Calculated properties

With r2SCAN, we obtain for MgLaSiB3 (P4/mmm) an E_form of -0.56 eV/atom.
With r2SCAN, we obtain for Cs2AgPdCl5 (cesium silver palladium chloride) (P4/mmm) an E_form of -1.44 eV/atom.
With HSE06, we obtain for CsTaO2F2 (P4/mmm) an E_form of -3.08 eV/atom.
With r2SCAN, we obtain for Na2Ti2O5 (C2/m) an E_form of -2.86 eV/atom. Experimentally, Na2Ti2O5 (phase not stated) has a formation enthalpy of -2539.7 kJ/mol, or -2.9247 eV/atom (298 K).
Calculations on AlRbSi2O6 (C222_1) with PBEsol yield an E_form of -2.84 eV/atom.
Calculations on LiMnP (lithium manganese phosphide) (R-3m) with r2SCAN yield an E_form of -0.74 eV/atom.
With r2SCAN, we obtain for Ca2Cu2I (R-3m) an E_form of -0.65 eV/atom.
Calculations on tantalum(IV) sulfide (P3m1) with r²SCAN+rVV10 yield an E_form of -1.20 eV/atom. Experiment gives TaS2 (hexagonal) a formation enthalpy of -354 kJ/mol (298 K).
With r2SCAN, we obtain for Te7O12F4 (P1) an E_form of -1.30 eV/atom.
With PBEsol, we obtain for NiAl2 (Fm-3m) an E_form of -0.44 eV/atom.
With HSE06, we obtain for TlIF4 (C2/m) an E_form of -1.56 eV/atom.
With r2SCAN, we obtain for ditungsten boride (I4/m) an E_form of -0.27 eV/atom. As measured, W2B (tetragonal C16 CuAl2-type, I4/mcm) has a formation enthalpy of -65.3 kJ/mol (298 K).
With PBEsol, we obtain for the Sc-Tc-Zn compound Sc2TcZn (Fm-3m) an E_form of -0.28 eV/atom.
Calculations on Na4Sn3F10 (sodium tin fluoride) (C2/c) with r2SCAN yield an E_form of -2.70 eV/atom.
With PBEsol, we obtain for InGe3Si6 (I-4m2) an E_form of 0.06 eV/atom.
With r2SCAN, we obtain for RhSn (P21/c) an E_form of -0.44 eV/atom.
With rev-vdW-DF2, we obtain for CaCuI (calcium copper iodide) (P-3m1) an E_form of -0.84 eV/atom.
With r2SCAN, we obtain for the Y-Rh-Au compound Y3RhAu (R3) an E_form of -0.75 eV/atom.
Calculations on Mo3NiB3 (molybdenum nickel boride) (Cmcm) with LDA yield an E_form of -0.55 eV/atom.
Calculations on Hg3Se2Br2 (P-4m2) with r²SCAN+rVV10 yield an E_form of -0.34 eV/atom.
Calculations on FePS (P2_1/c) with r2SCAN yield an E_form of -0.40 eV/atom.
Calculations on the Nb-V compound NbV2 (P6_3/mmc) with r2SCAN yield an E_form of -0.06 eV/atom.
With r2SCAN, we obtain for Al2Zr3Te8Cl2 (P-3m1) an E_form of -1.07 eV/atom.
Calculations on Ra2HfO4 (radium hafnium oxide) (I4/mmm) with HSE06 yield an E_form of -3.09 eV/atom.